Within r²SCAN+rVV10 shifted to the HSE06 gap, tetragonal RbPdVS4 in I4/mcm is found to have a RI (long-wavelength limit) of 2.33, a high-frequency dielectric constant of 5.41, a refractive index at 589 nm of 2.58, a birefringence in the long-wavelength limit of 0.518, an optical birefringence at 589 nm of 0.789 and a direct absorption edge (α = 1 μm⁻¹) of 2.73 eV.
Within r²SCAN+U shifted to the HSE06 gap, trigonal CrW2O6 in P3 is found to have a RI (long-wavelength limit) of 2.92, a high-frequency dielectric constant of 8.52, a refractive index at 589 nm of 2.62, a birefringence in the long-wavelength limit of 0.059, an optical birefringence at 589 nm of 0.357 and a direct absorption edge (α = 1 μm⁻¹) of 0.64 eV.
Within r²SCAN+rVV10 shifted to the HSE06 gap, Cs4SnGe3Cl12 in Im-3m is found to have a RI (long-wavelength limit) of 2.33, a high-frequency dielectric constant of 5.45, a refractive index at 589 nm of 2.52, a direct absorption edge (α = 1 μm⁻¹) of 1.21 eV, a computed absorption onset relative to the band gap of 0.03 eV and a direct absorption edge (α = 10 μm⁻¹) of 2.29 eV.
Within r²SCAN+U+rVV10 shifted to the HSE06 gap, trigonal RbNpVCl6 in P-31c is found to have a RI (long-wavelength limit) of 1.66, a high-frequency dielectric constant of 2.76, a refractive index at 589 nm of 1.68, a birefringence in the long-wavelength limit of 0.047, an optical birefringence at 589 nm of 0.055 and an Abbe number Vd of 40.
tetragonal ordered Rb0.5K0.5LiTe in P4mm was studied in r²SCAN+rVV10 shifted to the HSE06 gap, where its RI (long-wavelength limit) equals 2.10, its high-frequency dielectric constant equals 4.41, its refractive index at 589 nm equals 2.22, its birefringence in the long-wavelength limit equals 0.001, its optical birefringence at 589 nm equals 0.003 and its Abbe number Vd equals 12.
triclinic C30H26MnN4O4S2 in P-1 was studied in r²SCAN+rVV10 shifted to the HSE06 gap, where its RI (long-wavelength limit) equals 1.86, its high-frequency dielectric constant equals 3.45, its refractive index at 589 nm equals 1.94, its birefringence in the long-wavelength limit equals 0.349, its optical birefringence at 589 nm equals 0.447 and its direct absorption edge (α = 1 μm⁻¹) equals 3.26 eV.
monoclinic CsNa2Fe3(P2O7)2Cl in C2/c was studied in r²SCAN+U shifted to the HSE06 gap, where its RI (long-wavelength limit) equals 1.68, its high-frequency dielectric constant equals 2.83, its refractive index at 589 nm equals 1.70, its birefringence in the long-wavelength limit equals 0.028, its optical birefringence at 589 nm equals 0.030 and its Abbe number Vd equals 55.
Rb2SnI3Br in Immm was studied in r²SCAN+rVV10 shifted to the HSE06 gap, where its RI (long-wavelength limit) equals 2.30, its high-frequency dielectric constant equals 5.31, its refractive index at 589 nm equals 2.28, its birefringence in the long-wavelength limit equals 0.545, its optical birefringence at 589 nm equals 0.286 and its direct absorption edge (α = 1 μm⁻¹) equals 1.21 eV.
Fr3Br2Cl in P-3m1 was studied in r²SCAN+rVV10 shifted to the HSE06 gap, where its RI (long-wavelength limit) equals 1.64, its high-frequency dielectric constant equals 2.70, its refractive index at 589 nm equals 1.67, its birefringence in the long-wavelength limit equals 0.002, its optical birefringence at 589 nm equals 0.002 and its Abbe number Vd equals 39.
Within r²SCAN shifted to the HSE06 gap, monoclinic Bi2CuSbO6 in P21/c is found to have a RI (long-wavelength limit) of 2.34, a high-frequency dielectric constant of 5.45, a refractive index at 589 nm of 2.45, a birefringence in the long-wavelength limit of 0.088, an optical birefringence at 589 nm of 0.131 and an Abbe number Vd of 13.
cubic BeCr2S4 in Fd-3m was studied in r²SCAN shifted to the HSE06 gap, where its RI (long-wavelength limit) equals 2.83, its high-frequency dielectric constant equals 7.98, its refractive index at 589 nm equals 3.14, its direct absorption edge (α = 1 μm⁻¹) equals 2.44 eV, its computed absorption onset relative to the band gap equals 0.27 eV and its direct absorption edge (α = 10 μm⁻¹) equals 2.82 eV.
Within r²SCAN shifted to the HSE06 gap, rhombohedral RbGa(SeO3)(SeO4) in R-3m is found to have a RI (long-wavelength limit) of 1.71, a high-frequency dielectric constant of 2.93, a refractive index at 589 nm of 1.73, a birefringence in the long-wavelength limit of 0.064, an optical birefringence at 589 nm of 0.069 and an Abbe number Vd of 46.